rev-vdW-DF2 run on dissociation of adsorbed TaBr into adsorbed Ta and Br on Al-terminated Al3Ta(110) precovered with 6.5 Al per nm², periodic surface cell of 1.4 square nanometres (remark: this method missed its lab check on clean surfaces' barriers; an adsorbed state may be short-lived; the barrier may be too high, as the path starts above the reactants' lowest state; the surface itself rearranges) finished: reverse activation barrier from the separately adsorbed products = 0.35 eV
r2SCAN on HSE06 geometries run on c-BN, (V_{N}–C_{N}) defect complex, charge -1, spin 1/2, about Cs symmetry, nucleus: B with 4 N at 1.54 to 1.57 Å, 5.16 Å from the atom with the most spin, mean of 2 alike (remark: in a test radical the isotropic part was over 25% off the all-electron value) finished: isotropic ¹¹B hyperfine coupling a = 9.31 MHz, axial ¹¹B hyperfine coupling b (A∥ = a + 2b) = 1.13 MHz
r2SCAN ΔSCF on r2SCAN+rVV10 geometries run on Si0.5Ge0.5(100) with all dimers as OH–Si–Ge–H, alternating in orientation along the row, N atom (in C8H26N4Sn; bonded to 2 C and Sn) of reacted Sn(NMe2)4 (turned into C8H26N4Sn (with H2 from the slab, on Ge)), surface coverage 0.82 nm⁻² (remark: not checked against measurements; one random arrangement of the alloy; other products may be lower) finished: core-level N 1s binding-energy shift (relative to N bonded to 2 C and Sn in gaseous Sn(NMe2)4) = -0.93 eV, initial-state part of the N 1s shift (relative to N bonded to 2 C and Sn in gaseous Sn(NMe2)4) = 0.33 eV, final-state (screening) part of the N 1s shift (relative to N bonded to 2 C and Sn in gaseous Sn(NMe2)4) = -1.26 eV
r2SCAN-D4/SMD//B3LYP-D4 run on aqueous cleavage of the Ge-Ge bond of GeH3-GeH3 (a cluster model of germanium) by water (helped by H3PO4), 3 additional explicit water molecules, 1 M etchant, direct pathway without an adduct, not the lowest path found (remark: this method missed its lab check; ωB97M-V's barriers for Ge and SiGe are far above those from measured etch rates) finished: Gibbs energy barrier at 25 °C (largest rise from the reactants or any minimum reached first) = 172.7 kJ/mol
HISS run on monoclinic HfO2 in P21/c, La on Hf's site next to Zr on Hf's site, net spin 2 μB at charge +1 and 1 μB at charge 0 (remark: such values missed their lab check) finished: effective phonon energy (charge +1, along the +1/0 configuration coordinate) = 36 meV, relaxation energy (charge 0, from the geometry of charge +1) = 1.47 eV, Huang Rhys factor (charge 0, from the geometry of charge +1) = 35, effective phonon energy (charge 0, along the +1/0 configuration coordinate) = 37 meV, emission width at 0 K (electron capture at charge +1) = 0.63 eV
PBE0-D3(BJ)/SMD//B3LYP-D4 run on Si–H bond cleavage by water, assisted by aqueous NH3, in SiH2(SiH3)-H (a cluster model of Si), 3 additional explicit H₂O, etchant at 1 mol L⁻¹, associative reaction path (remark: this method missed its lab check; the change with temperature is unreliable) finished: log10 of the Eyring rate per bond in s⁻¹ (80 °C, 1 mol/L of etchant) = -0.3
rev-vdW-DF2 run on RhF6(ads) → RhF5(ads) + F(ads) on Si-terminated RhSi(011), MnP structure with axes b < a < c, at an I precoverage of 7.6 nm⁻², periodic surface cell of 1.58 square nanometres (remark: this method missed its lab check on clean surfaces' barriers; the layer rearranges into a higher form than its reference, and a lower one may exist) finished: activation barrier from the adsorbed reactant = 0.26 eV, energy of the transition state less that on the clean surface, both relative to the gas = 1.87 eV
rev-vdW-DF2//r2SCAN+rVV10 run on Ge(100) (2×1) surface with two H per dimer, one on each dimer atom, reaction Ge-H* + AlCl3 → Ge-Cl* + AlHCl2 (ligand's swap with surface hydrogen), 1.28 nm² simulation cell (remark: not checked against measurements) finished: activation barrier (from the adsorbed state) = 0.69 eV, transition-state energy (relative to the separated reactants) = -0.10 eV, reverse barrier (from the adsorbed products) = 0.25 eV, overall barrier (largest rise from any state to a later one, desorption included) = 1.38 eV
BEEF-vdW on rev-vdW-DF2 geometries run on bare monoclinic ZrO2(001), ordered monolayer of the alcohol C12H26O (R-OH → RO* + H*, R = dodecyl, H* on a surface anion), 2.48 molecules per nm², 2 per cell (remark: not checked against measurements; the surface may rebuild to a lower form; includes a rearrangement of the surface) finished: reaction energy per molecule (from the uncoated surface and the gas, negative if favourable) = -2.22 eV
DD-PBE0 on HSE06 geometries run on cubic GaAs, (V_{Ga}–B_{Ga}) defect complex, charge 0, spin 3/2, about Cs symmetry, nucleus: As with 1 B at 2.16 Å and 3 Ga at 2.49 Å, 3.47 Å from the atom with the most spin (remark: the ground state is unsure) finished: quadrupole coupling eQVzz/h of ⁷⁵As = 36.1 MHz, net spin on the atom (in its Voronoi cell) = 0.041 electrons
LAK on r2SCAN geometries run on amorphous oxide with a metal composition of In:Ga:Zn = 3:1:1, O atom (neighbours Ga at 1.96 Å (which has 3 O), In at 2.15 Å (4 O), In at 2.23 Å (5 O), In at 2.35 Å (6 O); 2.56 Å from the defect) at an O vacancy with one H 2.4 Å away (charge 0; as H on metal; the missing O was bonded to 3 In and 1 Ga; the metals nearest to the vacant site are Ga at 1.6 Å, In at 2.3 Å, In at 2.5 Å, In at 3.6 Å and Ga at 3.8 Å) (remark: not checked against measurements; a learned potential made the glass; it may ionize in a larger cell; this form is never the stable one in HSE06) finished: isotropic ¹⁷O hyperfine coupling = -120 MHz, principal ¹⁷O hyperfine value (smallest in size) = -109 MHz, principal ¹⁷O hyperfine value (middle in size) = -109 MHz, principal ¹⁷O hyperfine value (largest in size) = -143 MHz
RPBE run on P substituting for Cu at the Σ5 (210)[001] symmetric tilt grain boundary in fcc Cu, one P atom per 0.14 nm² of boundary, pulled along its normal at 0 K with the lateral lattice held, 30-site bicrystal 3.6 Å across at its narrowest with boundaries 12 Å apart, strain counted from the clean bicrystal's length, tension positive (remark: not fully relaxed) finished: normal stress (at 12% strain) = 7.5 GPa, normal stress (at 21% strain) = 5.2 GPa
HSE06 (relaxed in HSE06) run on interstitial O2 in amorphous In-Zn-O (In:Zn = 1:2) (remark: a learned potential made the glass; not checked against measurements, and a related check on crystals missed) finished: standard deviation over sites beside voids of the effective correlation energy U = 0.49 eV
RPBE//r2SCAN+rVV10 run on initially bare α-Al2O3(1-102), after replacing 12.3 O per nm² by S, reaction O(surface) + H2S(g) → S(surface) + H2O(g), in-plane supercell area: 1.22 nm2 (remark: not checked against measurements; a rebuilt layer, which a real surface needn't reach) finished: mean reaction energy (from zero up to this coverage) = 0.58 eV, mean reaction energy (from 8.2 per nm² up to this coverage) = 0.90 eV
r2SCAN run on amorphous In-Ga-Zn oxide (In:Ga:Zn = 1:4:1), In atom (bonded to 6 O; 3.79 Å from the defect) at an O vacancy holding one H (charge +1; as H on metal; the missing O was bonded to 2 Ga; nearest metals Ga at 1.8 Å, Ga at 2.4 Å, Zn at 2.7 Å, Ga at 2.9 Å and Zn at 3.0 Å) (remark: such values missed their lab check, which had only other elements; a learned potential made the glass) finished: quadrupole coupling C_Q of ¹¹⁵In = 99 MHz, field-gradient asymmetry η = 0.67
RPBE//rev-vdW-DF2 run on net deposition reaction Mo(PF3)6 (g) + 2⁄3 Si3H8 (g) -> MoSi2 (s) + 6 PF3 (g) + 8⁄3 H2 (g) (remark: this method missed its lab check, putting depositions too far uphill) finished: reaction free energy with each gas at 1 bar (200 °C) = -5.06 eV, reaction free energy with each gas at 1 bar (300 °C) = -6.07 eV, reaction free energy with each gas at 1 bar (400 °C) = -7.06 eV
r2SCAN run on a-InZnO (In:Zn = 1:3), H atom (neighbours Zn at 1.66 Å (which has 3 O), Zn at 1.67 Å (3 O); nearest O at 2.72 and 2.85 Å) at an O vacancy holding one H (charge 0; as H on metal; the missing O was bonded to 4 Zn; nearest metals Zn at 1.9 Å, Zn at 2.1 Å, Zn at 2.1 Å, Zn at 2.7 Å and Zn at 3.3 Å) (remark: not checked against measurements; a learned potential made the glass; the structure isn't a minimum in HSE06; it may ionize in a larger cell; this form is never the stable one in HSE06) finished: isotropic ¹H hyperfine coupling = 8.8 MHz, principal ¹H hyperfine value (smallest in size) = 8.1 MHz, principal ¹H hyperfine value (middle in size) = 8.3 MHz, principal ¹H hyperfine value (largest in size) = 10.0 MHz
r2SCAN run on amorphous In-Ga-Zn oxide (In:Ga:Zn = 3:1:2), O atom (bonded to 3 In and 1 Zn; 2.80 Å from the defect) at an O vacancy with one H 2.1 Å away (charge -1; as H on metal; the missing O was bonded to 3 In; the metals nearest to the vacant site are In at 1.8 Å, In at 2.1 Å, In at 2.5 Å, In at 3.7 Å and In at 3.7 Å) (remark: such values missed their lab check; a learned potential made the glass; the structure isn't a minimum in HSE06; it may ionize in a larger cell; metals trap two of the electrons, and in HSE06 such forms are almost never as stable as charge +1) finished: quadrupole coupling C_Q of ¹⁷O = -1.96 MHz, field-gradient asymmetry η = 0.66
RPBE on rescaled r2SCAN geometries run on Ru2Si in #62, unsupported 0.2-nm-thick nanosheet with (010) faces, made, 1 atom thick, at 300 K, current in the [001] direction (remark: not checked against measurements) finished: ballistic conductance per width (Fermi level shifted by -0.2 eV) = 2.49 G₀/nm, ballistic conductance per width (Fermi level shifted by -0.1 eV) = 1.83 G₀/nm, ballistic conductance per width (Fermi level shifted by +0.1 eV) = 0.803 G₀/nm, ballistic conductance per width (Fermi level shifted by +0.2 eV) = 1.13 G₀/nm
optB88-vdW//rev-vdW-DF2 run on HI adsorbed on Si-terminated tetragonal WSi2(112) precovered with 6.4 I per nm², 1.24 nm² cell (remark: the same calculation in rev-vdW-DF2 missed its lab check on clean surfaces; the surface itself rearranges) finished: adsorption energy (negative if bound) = -0.34 eV
binary-encounter-Bethe (BEB) theory on Hartree-Fock orbitals with an ωB97M-V threshold run on gaseous Sc(vinyl)3, name: trivinylscandium (remark: not checked against measurements) finished: peak total electron-impact ionization cross section = 18.6 Å², electron energy at the peak of the ionization cross section = 70 eV
HSE06 ΔSCF on r2SCAN+rVV10 geometries run on bare 4H-SiC(11-20), surface Si atom (bonded to 3 C, and to C of the adsorbate; 0.1 Å above the adsorbate-free surface's top heavy atom) beside reacted InMe3 (split into CH3In (on C and Si), CH3 (on Si) and CH3 (on C)), coverage 0.93 per nm² (remark: its lab check passed, but had no case like this; other products may be lower) finished: core-level Si 2p3/2 binding energy (from the vacuum level of the adsorbate-free surface, calibrated to one measured line) = 105.03 eV, core-level Si 2p3/2 binding-energy shift (relative to the substrate's own line) = -0.53 eV
HSE06+D3(BJ) run on sulfur-vacancy–hydrogen complex near the interface of amorphous-HfO2-capped monolayer MoS2, 1.5 Å from interface 1 in monolayer MoS2 (remark: one site in one model; the passivant doesn't stay bonded at the defect; its depth differs with its charge; not checked against measurements) finished: binding energy (positive if bound) relative to interstitial H 0.2 Å into the amorphous HfO2 (Fermi level at the VBM of monolayer MoS2) = -0.16 eV, binding energy (positive if bound) relative to interstitial H 0.2 Å into the amorphous HfO2 (Fermi level at mid-gap of monolayer MoS2) = 0.03 eV, binding energy (positive if bound) relative to interstitial H 0.2 Å into the amorphous HfO2 (Fermi level at the CBM of monolayer MoS2) = 0.42 eV
rev-vdW-DF2 run on pristine (111) facet of Ir, ordered monolayer of the amine C12H27N (R-NH2 → RNH2*, R = dodecyl), 1-molecule cell, 5.24 molecules/nm² (remark: this kind of calculation missed its lab check; such changes were mostly too negative) finished: change in work function on coating = -3.71 eV